## B1 MgO, Rh substitutional on Mg (Rh_Mg), most stable geometry for each charge state
HSE06 results
remark: the supercell may bias an open shell's anisotropy; not checked against measurements
ΔE_form at ε_vol = -1.5% (hydrostatic), q = -1, E_F at VBM: 143 meV
ΔE_form at ε_vol = +1.5% (hydrostatic), q = -1, E_F at VBM: -138 meV
strain-induced change in formation energy of the defect in charge state -1 with the Fermi level at the valence band maximum, most favourable orientation, (001) biaxial strain of -2%: 220 meV
strain-induced change in formation energy of the defect in charge state -1 with the Fermi level at the valence band maximum, most favourable orientation, (001) biaxial strain of +2%: -268 meV
change in defect formation energy at -1% strain under uniaxial stress along [110] for charge state -1, most favorable orientation, Fermi level at the VBM: 27 meV
change in defect formation energy at +1% strain under uniaxial stress along [110] for charge state -1, most favorable orientation, Fermi level at the VBM: -107 meV

## CH3CH(CH3)NCH on Al-terminated NiAl(100)
RPBE//rev-vdW-DF2 results
remark: the same calculation in rev-vdW-DF2 missed its lab check
E_f [CH4(g)/NH3(g)/H2(g) reference]: 3.24 eV

## (100) HfF4 with one additional HfF4 unit, reaction Hf(OCH3)3* + F* + CH3OH(g) → Hf(OCH3)4* + HF(g) at the added Hf atom (originally bonded to 6 F), 1.52 nm² supercell
HSE06-D3(BJ)//r2SCAN+rVV10 results
remark: not checked against measurements
reaction energy of ligand uptake: 0.59 eV

## dangling bond on an In atom bonded to two P and one O, close to the interface of In-terminated InP(001) with Al2O3, 0.4 Å into the InP from interface 2, the lower cation-terminated (001) face of InP against Al2O3, total charge 0, reaction: In-H + H′2 → In-H′ + HH′
r2SCAN results
remark: one path at one site in one model; the products have a lower arrangement; only H's modes are counted; not checked against measurements
ZPE correction to E_a,fwd with ordinary hydrogen (protium): -0.016 eV
ZPE correction to the forward barrier (D): -0.011 eV
ΔZPE‡_rev (H): -0.040 eV
zero-point contribution to the barrier of the back reaction with deuterium: -0.029 eV
ZPE correction to the reaction energy (H): 0.025 eV
ΔZPE of reaction for D: 0.017 eV

## AlH2Cp adsorbed on Al/Ru-terminated RuAl(110)
rev-vdW-DF2 results
remark: this method missed its lab check; an adsorbate's ring lies on the surface, and has nearly left its metal
formation energy (against AlH2Cp(g)): -4.31 eV
formation energy referenced to solid Al and gas-phase CH4 and H2: 2.27 eV

## amorphous-phase In2O3, In atom (bonded to 5 O; 2.52 Å from the defect) at an O vacancy with one H 2.6 Å away (charge -1; as H on metal; the missing O was bonded to 4 In; the metals nearest to the vacant site are In at 1.8 Å, In at 2.1 Å, In at 2.3 Å, In at 3.0 Å and In at 3.9 Å)
LAK on r2SCAN geometries results
remark: such values missed their lab check, which had only other elements; a learned potential made the glass; it may ionize in a larger cell; metals trap two of the electrons, and in HSE06 such forms are almost never as stable as charge +1
¹¹⁵In C_Q: -183 MHz

## TaN [Fm-3m], free-standing 0.64 nm thick (111) film, 5 atomic layers, both faces Ta-terminated, 300 K, current along [10-1]
RPBE on rescaled r2SCAN geometries results
remark: not checked against measurements
ballistic conductance per unit width at E − E_F = -0.2 eV: 4.54 G₀/nm
ballistic conductance per unit width at E − E_F = -0.1 eV: 4.97 G₀/nm
ballistic conductance per unit width at E − E_F = +0.1 eV: 7.34 G₀/nm
ballistic conductance per unit width at E − E_F = +0.2 eV: 7.82 G₀/nm

## Co [P6_3/mmc, #194], relaxed (0001)[1-100] shear, constant hydrostatic P = 8 GPa, stress and strain measured from the pressurized state
PBEsol results
d(Co–Co) (most elongated Co–Co bond, shear strain γ = 10.5%): 2.628 Å
d(Co–Co) (most elongated Co–Co bond, shear strain γ = 14%): 2.768 Å